monoclinic Sr<sub>3</sub>Cr<sub>2</sub>O<sub>8</sub> [C2, #5] by r²SCAN -> largest atomic spin magnetic moment 0.817 Bohr magnetons